Calculated properties

an AlxGa1−xP (x = 0.875)/AlAs1−xPx (x = 0.8125) heterostructure on Al0.875Ga0.125P(001) was studied in HSE06 + spin-orbit coupling, where its electron barrier from the first layer into the second equals -0.073 eV, its hole barrier from the first layer into the second equals -0.097 eV, its calculated first layer's gap equals 2.245 eV and its calculated second layer's gap equals 2.076 eV.
Within HSE06 + spin-orbit coupling, Si0.625Ge0.375/Si on Ge(110) is found to have an electron barrier from the first layer into the second of -0.221 eV, a hole barrier from the first layer into the second of 0.198 eV, a calculated first layer's gap of 0.867 eV and a calculated second layer's gap of 0.845 eV.
Ca5Si3/Si(001), with Te segregated at the interface was studied in r2SCAN with HSE06 band edges (remark: this method failed its lab check), where its electron barrier equals 0.67 eV and its hole barrier equals 0.45 eV.
a Ru(10-11) contact to monolayer MoSSe (Se side down) was studied in r2SCAN+rVV10 with HSE06 band edges (remark: this method failed a lab check: a barrier's change between two contacts, against spectra), where its electron barrier equals 0.996 eV and its hole barrier equals 0.951 eV.
a trigonal Se(10-10)/rhombohedral InBO3(10-11) stack was studied in r2SCAN+rVV10 with HSE06 band edges, where its valence offset (film less substrate) equals 2.00 eV and its conduction offset (film less substrate) equals -1.19 eV.
Within r2SCAN+rVV10, cubic RbI(100)/rhombohedral Bi2Te3(0001) is found to have a work of separation of 0.21 J/m², a shortest distance across of 3.92 Å and an interface dipole of -0.27 eV.
Within HSE, (110)-oriented WSi2 contact on (001)-oriented silicon, with selenium substituted for silicon at the interface (1.12×10¹⁴ per cm²) (remark: an idealized interface; the same calculation in r2SCAN failed its lab check) is found to have a shift of the electron barrier (doped less clean) of -0.09 eV.
Within r2SCAN+rVV10, β-DyH2(111)/orthorhombic RuB2(100) is found to have a work of separation of 2.66 J/m², a shortest distance across of 1.30 Å and a contact potential of -1.99 eV.